Calculated properties

At the r2SCAN+rVV10 level, a surface Ga atom (bonded to 3 N, and to N of the adsorbate; level with the adsorbate-free surface's top heavy atom) beside reacted SiH3(NiPr2) (split into C6H16NSi (on Ga and N) and H (on Ga)) on bare GaN(10-10) (coverage 1.01 per nm²) (remark: other products may be lower) shows a min. Ga-N bond distance of 1.85 Å, a longest Ga-N bond distance of 1.95 Å and a d(Ga–N_ads) of 2.28 Å.